Calculated properties

TlIrRuHf [F-43m] / mBEEF / mean density of states in a window of roughly ±0.2 eV centred on E_F: 0.146 states/eV per atom
AuAg2 [I4/mmm], +2% biaxial strain in the (001) plane / DFT-HSE06 / mean density of states in a window of roughly ±0.2 eV centred on E_F: 0.223 states/eV per atom / ⟨v_F⟩: 13.04 10⁵ m/s / strain energy: 4.875 meV per atom / avg. in-plane stress (+ = tension): 2.082 GPa
rutile-type RuO2, +1.5% uniaxial strain along [100] / HSE12s / mean density of states in a window of roughly ±0.2 eV centred on E_F: 0.128 states/eV per atom / strain energy: 1.126 meV per atom / uniaxial normal stress (compression negative): 2.408 GPa
ZnPt3 [P4/mmm] / DFT-HSE06 / mean density of states in a window of roughly ±0.2 eV centred on E_F: 0.534 states/eV per atom / ⟨v_F⟩: 6.864 10⁵ m/s
Rh5Ru [P4/mmm] / DFT-HSE06 / mean density of states in a window of roughly ±0.2 eV centred on E_F: 0.835 states/eV per atom
GaCu3Ca2 [Cm] / DFT-PBEsol / mean density of states in a window of roughly ±0.2 eV centred on E_F: 0.558 states/eV per atom / G_VRH: 24.45 GPa / Hill Young's modulus E_H: 65.15 GPa / Drude ħω_p (rms average over x, y and z): 3.934 eV / directionally averaged resistivity–mean free path product: 14.59 10⁻¹⁶ Ω m² / ν_H: 0.333
D022 Al3Nb, -0.8% biaxial strain in the (110) plane / optB88-vdW / mean density of states in a window of roughly ±0.2 eV centred on E_F: 0.160 states/eV per atom / ⟨v_F⟩: 2.840 10⁵ m/s / strain energy: 1.995 meV per atom / avg. in-plane stress (+ = tension): -2.539 GPa
SnCuLu [P6_3/mmc] / r2SCAN+SOC / mean density of states in a window of roughly ±0.2 eV centred on E_F: 0.300 states/eV per atom
Al4NbZr [F-43m] / rSCAN / mean density of states in a window of roughly ±0.2 eV centred on E_F: 0.370 states/eV per atom
SrAg4As2 [R-3m] / DFT-HSE06 / mean density of states in a window of roughly ±0.2 eV centred on E_F: 0.054 states/eV per atom
ZrO [P4/nmm] / DFT-PBEsol / mean density of states in a window of roughly ±0.2 eV centred on E_F: 0.253 states/eV per atom / ⟨v_F⟩: 5.111 10⁵ m/s
AlCu2Mo [P2/m] / DFT-PBEsol / mean density of states in a window of roughly ±0.2 eV centred on E_F: 0.488 states/eV per atom / ⟨v_F⟩: 3.704 10⁵ m/s / G_VRH: 43.80 GPa / Hill Young's modulus E_H: 121.0 GPa / Drude ħω_p (rms average over x, y and z): 4.681 eV / directionally averaged resistivity–mean free path product: 12.38 10⁻¹⁶ Ω m²
ZnPtAl5 [P4/mmm] / HISS (remark: doubtful: the k-mesh, or the interpolation on it, may be too coarse) / mean density of states in a window of roughly ±0.2 eV centred on E_F: 0.364 states/eV per atom
W3Nb [P4/mmm] / WC / mean density of states in a window of roughly ±0.2 eV centred on E_F: 0.390 states/eV per atom / ⟨v_F⟩: 7.806 10⁵ m/s
Sc3CoPt2 [P4/mmm] / DFT-PBEsol / mean density of states in a window of roughly ±0.2 eV centred on E_F: 0.509 states/eV per atom / spin polarization ratio near the Fermi energy: 5.81 % / maximum site-projected spin moment: 0.710 μ_B
Pd3Mg [I4/mmm] / r2SCAN+SOC / mean density of states in a window of roughly ±0.2 eV centred on E_F: 0.580 states/eV per atom / ⟨v_F⟩: 2.902 10⁵ m/s
Sn2InAu [P4mm] / r2SCAN-L / mean density of states in a window of roughly ±0.2 eV centred on E_F: 0.468 states/eV per atom
CaPtSn [P4/nmm] / DFT (LDA) / mean density of states in a window of roughly ±0.2 eV centred on E_F: 0.571 states/eV per atom
InPt2Ta2 [I4/mmm] / vdW-DF-cx / mean density of states in a window of roughly ±0.2 eV centred on E_F: 0.436 states/eV per atom
Zr3Ge [Pm-3m] / DFT-PBEsol / mean density of states in a window of roughly ±0.2 eV centred on E_F: 1.144 states/eV per atom / ⟨v_F⟩: 3.601 10⁵ m/s / Drude ħω_p (rms average over x, y and z): 4.943 eV / directionally averaged resistivity–mean free path product: 9.004 10⁻¹⁶ Ω m²
CuTaGe [P4/nmm] / DFT (LDA) / mean density of states in a window of roughly ±0.2 eV centred on E_F: 0.213 states/eV per atom
Ru2Si [P-62m], on the lattice of Co2Si / HISS / mean density of states in a window of roughly ±0.2 eV centred on E_F: 0.146 states/eV per atom
Sn9Si [R3m], +2% biaxial strain in the (0001) plane / DFT-r2SCAN / mean density of states in a window of roughly ±0.2 eV centred on E_F: 0.053 states/eV per atom / strain energy: 8.223 meV per atom / avg. in-plane stress (+ = tension): 1.888 GPa
HfCuAg [I4mm], on the lattice of HfAuAg / LAK / mean density of states in a window of roughly ±0.2 eV centred on E_F: 0.582 states/eV per atom / ⟨v_F⟩: 2.541 10⁵ m/s